DFT results

The reaction Ta(NMe2)5 → Ta(NMe2)4* + NMe2* (Ta(NMe2)5 = pentakis(dimethylamido)tantalum) at a full inhibitor layer of butanethiol (bound by BuSH → C4H9S* + ½ H2; 6.1 per nm²), less one molecule per cell, on clean (110) facet of W (supercell area 1.48 nm², p_gas = 10 Pa) was studied in transition-state theory on optB88-vdW//r2SCAN+rVV10 (remark: not checked against measurements; from a constrained structure, not a true saddle; the inhibitors move aside, over an unknown barrier; the reference layer relaxed to a lower form; with estimated vibrations), where its Arrhenius activation energy of the reaction from the adsorbed state at 250 °C equals 8.04 eV, its log10 k_fwd (k_fwd in s⁻¹, adsorbed reactant) at 250 °C equals -67.8 and its log10 of the reactive uptake coefficient at 250 °C equals -79.9. The reaction HfCl4 → HfCl3* + Cl* at a full inhibitor layer of 1,2-ethanedithiol (bound by ethanedithiol + OH* → C2H5S2* + H2O; 3.3 per nm²) on a-HfO2 with an OH site density of 6.7 sites/nm² (1.19 nm² supercell) was studied in r2SCAN+rVV10 (remark: not checked against measurements; one patch of a glass that a learned potential made), where its transition-state energy referenced to the reactants at infinite separation equals -0.18 eV, its transition-state energy relative to the adsorbed state equals 0.96 eV, its shift of the transition-state energy by the inhibitor, inhibited less uninhibited surface, each at its best site equals 2.09 eV and its ΔE, separated reactants → adsorbed products equals -0.59 eV. The reaction Ru(acac)2(CO)2 → Ru(acac)2(CO)* + CO* (Ru(acac)2(CO)2 = bis(acetylacetonato)dicarbonylruthenium) at a full inhibitor layer of butanethiol (bound by BuSH → C4H9S* + ½ H2; 5.7 per nm²), less one molecule per cell, on clean (0001) facet of Ru (1.57 nm² supercell) was studied in r2SCAN+rVV10 (remark: not checked against measurements; a higher saddle may lie on the way; from a constrained structure, not a true saddle; the inhibitors move aside, over an unknown barrier), where its transition-state energy referenced to the reactants at infinite separation equals 1.81 eV, its transition-state energy relative to the adsorbed state equals 2.58 eV and its shift of the transition-state energy by the inhibitor, inhibited less uninhibited surface, each at its best site equals 5.63 eV. The reaction [C5H7O2]* + Mo(CO)6 → [C5H7O2]Mo(CO)5* + CO at a full inhibitor layer of acetylacetone (enol) (bound by Hacac → C5H7O2* + ½ H2; 3.4 per nm²), less one molecule per cell, on clean TiN (100) facet (1.78 nm² supercell) was studied in rev-vdW-DF2//r2SCAN+rVV10 (remark: not checked against measurements; from a constrained structure, not a true saddle), where its transition-state energy referenced to the reactants at infinite separation equals 2.15 eV and its transition-state energy relative to the adsorbed state equals 2.40 eV. Within optB88-vdW//r2SCAN+rVV10, RuO4 adsorbed on (101)-oriented α-cristobalite SiO2 with surface Si–H species at an areal density of 4.9 nm⁻² (1.63 nm² supercell) (remark: not checked against measurements; a lower, reacted state exists) is found to have an adsorption energy for molecular (undissociated) adsorption, negative if favourable of -0.36 eV. Within optB88-vdW//r2SCAN+rVV10, the reaction [C5H14NSi]* + HfCl4 → Cl* + [C5H14NSi]HfCl3* at a full inhibitor layer of (dimethylamino)trimethylsilane (bound by SiMe3(NMe2) → SiC5H14N* + ½ H2; 1.9 per nm²) on clean (110) facet of Cu (1.08 nm² supercell) (remark: not checked against measurements) is found to have a ΔE, separated reactants → adsorbed products of -1.08 eV. Within transition-state theory on rev-vdW-DF2//r2SCAN+rVV10, the reaction F* + HfCl4 → Cl* + HfFCl3 on amorphous Al2O3 with 7.2 F per nm² (1.11 nm² cell, gas at 10 Pa) (remark: not checked against measurements; one patch of a glass that a learned potential made; other bonds change too; the slab has a lower form) is found to have a log10 k in s⁻¹ for the product desorption step at 250 °C of 6.0.